DFT results

HSE06@PBE predicts that Ga3PAs2 (Cm) ([010] axis strained uniaxially by +1%) has a calculated band gap Eg of 1.3 eV.
MACE-MPA-0 (machine-learned potential) predicts that In3P2As (Imm2) has a θD from elastic constants of 256.7 K.
GFN1-xTB (tight binding) gives B2NP (R3m) ([0001] axis strained uniaxially by +2.4%) a frequency of the lowest Γ-point optical mode (negative values denote imaginary frequencies) of 285.3 cm-1.
SevenNet-l3i5 (machine-learned potential) gives CaPbSn2O6 (Pmm2) (remark: without LO-TO splitting) a top zone-centre optical mode of 711 cm-1.